DFT results

## Al4SnSe8 [R3m]
PET-MAD-S 1.6 (machine-learned potential) results
arithmetic mean of the Voigt and Reuss shear moduli: 25.80 GPa
E_Hill: 67.42 GPa
elastic stiffness coefficient c11: 105.1 GPa
elastic stiffness coefficient c12: 38.79 GPa
elastic stiffness coefficient c13: 28.34 GPa
elastic stiffness coefficient c33: 121.5 GPa

## Y2AuMg [Fm-3m]
PET-MAD-S 1.6 (machine-learned potential) results
arithmetic mean of the Voigt and Reuss shear moduli: 22.82 GPa
E_Hill: 60.67 GPa
elastic stiffness coefficient c11: 73.96 GPa
elastic stiffness coefficient c12: 51.90 GPa
elastic stiffness coefficient c44: 36.96 GPa
ν_VRH: 0.329

## CrCoAl [I4mm]
MACE-MPA-0 (machine-learned potential) results
remark: doubtful: it relaxed to a cell whose proportions differ from the given one's by over 8%
arithmetic mean of the Voigt and Reuss shear moduli: 72.99 GPa
E_Hill: 185.8 GPa
elastic stiffness coefficient c11: 221.9 GPa
elastic stiffness coefficient c12: 40.87 GPa
elastic stiffness coefficient c13: 139.8 GPa
elastic stiffness coefficient c33: 196.0 GPa

## ordered Bi2S0.5Se0.5Te2 [Cm]
PET-MAD-S 1.6+D3(BJ) (machine-learned potential) results
arithmetic mean of the Voigt and Reuss shear moduli: 16.58 GPa
E_Hill: 42.52 GPa
ν_VRH: 0.282

## Zr2WTi2C5 [R-3m], R-3m configuration, 25% heteroatomic pairs
PET-MAD-S 1.6 (machine-learned potential) results
arithmetic mean of the Voigt and Reuss shear moduli: 165.8 GPa
E_Hill: 404.4 GPa
elastic stiffness coefficient c11: 456.7 GPa
elastic stiffness coefficient c12: 131.8 GPa
elastic stiffness coefficient c13: 138.3 GPa
elastic stiffness coefficient c33: 433.3 GPa

## EuMgBi2 [I4/mmm]
SevenNet-0 (machine-learned potential) results
arithmetic mean of the Voigt and Reuss shear moduli: 10.66 GPa
E_Hill: 27.91 GPa
elastic stiffness coefficient c11: 52.17 GPa
elastic stiffness coefficient c12: 29.51 GPa
elastic stiffness coefficient c13: 15.13 GPa
elastic stiffness coefficient c33: 23.20 GPa

## BeZn4S5 [R3m]
PET-OMat-S (machine-learned potential) results
arithmetic mean of the Voigt and Reuss shear moduli: 36.89 GPa
E_Hill: 94.81 GPa
elastic stiffness coefficient c11: 127.0 GPa
elastic stiffness coefficient c12: 48.34 GPa
elastic stiffness coefficient c13: 41.08 GPa
elastic stiffness coefficient c33: 146.9 GPa

## FeAl5 [P-62m]
SevenNet-0 (machine-learned potential) results
arithmetic mean of the Voigt and Reuss shear moduli: 39.87 GPa
E_Hill: 106.8 GPa
elastic stiffness coefficient c11: 177.1 GPa
elastic stiffness coefficient c12: 94.52 GPa
elastic stiffness coefficient c13: 72.25 GPa
elastic stiffness coefficient c33: 166.7 GPa

## Li2SrCrO4 [I-42m]
r2SCAN results
arithmetic mean of the Voigt and Reuss shear moduli: 43.19 GPa
E_Hill: 111.8 GPa
elastic stiffness coefficient c11: 182.5 GPa
elastic stiffness coefficient c12: 59.40 GPa
elastic stiffness coefficient c13: 57.16 GPa
elastic stiffness coefficient c33: 118.9 GPa

## ScCoZn [Imma]
SevenNet-0 (machine-learned potential) results
arithmetic mean of the Voigt and Reuss shear moduli: 34.25 GPa
E_Hill: 92.61 GPa
ν_VRH: 0.352
longitudinal sound speed in the polycrystalline material: 4.916 km s⁻¹
isotropic aggregate VS: 2.349 km s⁻¹
elastic Debye temperature θD: 318.2 K

## Nb2CuAl3 [R-3m]
HSE06 results
arithmetic mean of the Voigt and Reuss shear moduli: 125.7 GPa
E_Hill: 299.3 GPa
elastic stiffness coefficient c11: 322.4 GPa
elastic stiffness coefficient c12: 68.21 GPa
elastic stiffness coefficient c13: 79.78 GPa
elastic stiffness coefficient c33: 351.7 GPa

## ZnN6 [C2]
PET-MAD-S 1.6+D3(BJ) (machine-learned potential) results
arithmetic mean of the Voigt and Reuss shear moduli: 8.16 GPa
E_Hill: 21.68 GPa
ν_VRH: 0.328
longitudinal sound speed in the polycrystalline material: 3.538 km s⁻¹
isotropic aggregate VS: 1.790 km s⁻¹
elastic Debye temperature θD: 248.4 K